Simulation summary

We ran r2SCAN+U on Bi2 Fe4 O9 [Pbam, #55] and found that its ΔHf is -1.59 eV/atom.
When AgCrF5 [C2/m] is calculated with r2SCAN+U, the ΔHf is -2.28 eV/atom.
When K1 La1 O3 Pd1 [C2/m, #12] is calculated with DFT-r2SCAN, the ΔHf is -2.18 eV/atom.
We ran DFT-r2SCAN on As1 O6 Sr1 V1 [P-31c, #163] and found that its ΔHf is -2.32 eV/atom.
When Ba1 Hf2 O5 [C2/m, #12] is calculated with DFT-r2SCAN, the ΔHf is -3.62 eV/atom.
When As3 F1 O12 Sr5 [P6_3/m, #176] is calculated with DFT-r2SCAN, the ΔHf is -2.66 eV/atom.
When Co1 Cr1 La2 O6 [R-3, #148] is calculated with r2SCAN+U, the ΔHf is -2.87 eV/atom.
We ran r2SCAN+rVV10 on Al1 As3 Sr3 [Cmce, #64] and found that its ΔHf is -1.28 eV/atom.
When Cu1 F6 Ni1 Rh1 [P4_2nm, #102] is calculated with r2SCAN+U, the ΔHf is -1.83 eV/atom.
We ran r2SCAN+U on SrV6O11 [Cmcm] and found that its ΔHf is -2.64 eV/atom.
In the lab, Pd(NO3)2 (phase not stated) shows a formation enthalpy of -272 kJ/mol (298 K, anhydrous). We ran r2SCAN+rVV10 on palladium dinitrate [P2_1/c, #14] and found that its ΔHf is -0.35 eV/atom.
When Cd2 Cl2 P1 [P2_1/c, #14] is calculated with DFT-r2SCAN, the ΔHf is -0.91 eV/atom.
We ran DFT-r2SCAN on Al1 Cr3 Mg2 S8 [R-3m, #166] and found that its ΔHf is -1.28 eV/atom.
When Ca1 Ga2 Mg2 N4 [Cm, #8] is calculated with DFT-r2SCAN, the ΔHf is -0.83 eV/atom.
When I2 Na4 O1 [I4/mmm, #139] is calculated with DFT-r2SCAN, the ΔHf is -1.46 eV/atom.
We ran DFT-r2SCAN on La2 O2 Sn1 [I4/mmm, #139] and found that its ΔHf is -2.74 eV/atom.